DFT results

Q: What does PBEsol give for In2O3 (indium(III) oxide) [#12] (uniaxial [100] strain of +3%, laterally clamped)?
A: The lowest Γ-point phonon frequency excluding acoustic modes (imaginary reported as negative) is 56.68 cm⁻¹.

Q: What does HSEsol give for ordered Ge0.625Si0.375 [#160] ([11-20] axis strained uniaxially by -1.2%)?
A: The computed direct band gap is 1.367 eV, the ΔE vs. the undeformed cell is 1.545 meV atom⁻¹ and the longitudinal stress in uniaxial tension (+) or compression (−) is -1.955 GPa.

Task: estimate the r2SCAN+D3(BJ) result for defect zinc-blende Si3P4.
Answer: mean atomic volume 18.3 Å³/atom

Q: What does optB86b-vdW give for TiTa2Nb3 [#123] ([110] axis strained uniaxially by +3%)?
A: The DOS within ~0.2 eV of E_F is 1.685 states/eV per atom.